First-principles data

- orthorhombic MgRb₂O₂ [Ibam]: r2SCAN with spin–orbit coupling valence-band spin splitting 0.00 meV, α (VB spin splitting) 0.00 eV Å, magnitude of the conduction-band spin splitting 0.00 meV, linear spin-splitting coefficient of the conduction band 0.00 eV Å
- hexagonal BeLuLa₃S₇ [P6₃]: r2SCAN with spin–orbit coupling valence-band spin splitting 28 meV, α (VB spin splitting) 0.34 eV Å, magnitude of the conduction-band spin splitting 0.00 meV
- K3LaCl6 [P21/c]: r2SCAN with spin–orbit coupling valence-band spin splitting 0.00 meV, α (VB spin splitting) 0.00 eV Å, magnitude of the conduction-band spin splitting 0.00 meV, linear spin-splitting coefficient of the conduction band 0.00 eV Å
- trigonal Rb₃KSe₂O₆ [P-3m1]: r2SCAN with spin–orbit coupling valence-band spin splitting 0.00 meV, α (VB spin splitting) 0.00 eV Å, magnitude of the conduction-band spin splitting 0.00 meV, linear spin-splitting coefficient of the conduction band 0.00 eV Å
- orthorhombic Ag₂BaSiSe₄ [I222]: r2SCAN with spin–orbit coupling valence-band spin splitting 0.00 meV, magnitude of the conduction-band spin splitting 0.00 meV, linear spin-splitting coefficient of the conduction band 0.07 eV Å
- rhombohedral TiAg₃Y₃Se₈ [R-3m]: r2SCAN with spin–orbit coupling valence-band spin splitting 0.00 meV, α (VB spin splitting) 0.00 eV Å, magnitude of the conduction-band spin splitting 0.00 meV, linear spin-splitting coefficient of the conduction band 0.00 eV Å
- AuSH [Aem2]: r2SCAN with spin–orbit coupling valence-band spin splitting 0.00 meV, α (VB spin splitting) 0.13 eV Å, magnitude of the conduction-band spin splitting 150 meV, linear spin-splitting coefficient of the conduction band 1.2 eV Å
- trigonal LaNa₃P₂ [P-3m1]: r2SCAN with spin–orbit coupling valence-band spin splitting 0.00 meV, α (VB spin splitting) 0.00 eV Å, magnitude of the conduction-band spin splitting 0.00 meV, linear spin-splitting coefficient of the conduction band 0.00 eV Å
- orthorhombic SnLiNaBr₄ [Imma]: r2SCAN with spin–orbit coupling valence-band spin splitting 0.00 meV, α (VB spin splitting) 0.00 eV Å, magnitude of the conduction-band spin splitting 0.00 meV, linear spin-splitting coefficient of the conduction band 0.00 eV Å
- orthorhombic K₂RbBr₃ [Immm]: r2SCAN with spin–orbit coupling valence-band spin splitting 0.00 meV, α (VB spin splitting) 0.00 eV Å, magnitude of the conduction-band spin splitting 0.00 meV, linear spin-splitting coefficient of the conduction band 0.00 eV Å
- BeBrCl [Ima2]: r2SCAN with spin–orbit coupling valence-band spin splitting 7 meV, α (VB spin splitting) 0.11 eV Å, magnitude of the conduction-band spin splitting 0.00 meV
- monoclinic ZrMgNa₂Te₄ [P2/m]: r2SCAN with spin–orbit coupling valence-band spin splitting 0.00 meV, α (VB spin splitting) 0.00 eV Å, magnitude of the conduction-band spin splitting 0.00 meV, linear spin-splitting coefficient of the conduction band 0.00 eV Å
- orthorhombic Fr₂TeS₂ [Cmc2₁]: r2SCAN with spin–orbit coupling valence-band spin splitting 4 meV, α (VB spin splitting) 0.06 eV Å, magnitude of the conduction-band spin splitting 53 meV
- monoclinic CaBa₂Sb₂ [P2₁/c]: r2SCAN with spin–orbit coupling valence-band spin splitting 0.00 meV, α (VB spin splitting) 0.00 eV Å, magnitude of the conduction-band spin splitting 0.00 meV, linear spin-splitting coefficient of the conduction band 0.00 eV Å
- cubic Re₃Ba₄NaO₁₂ [Im-3m]: r2SCAN with spin–orbit coupling valence-band spin splitting 0.00 meV, α (VB spin splitting) 0.00 eV Å, magnitude of the conduction-band spin splitting 0.00 meV, linear spin-splitting coefficient of the conduction band 0.00 eV Å
- MgPtO3 [Cmcm]: r2SCAN with spin–orbit coupling valence-band spin splitting 0.00 meV, α (VB spin splitting) 0.00 eV Å, magnitude of the conduction-band spin splitting 0.00 meV, linear spin-splitting coefficient of the conduction band 0.00 eV Å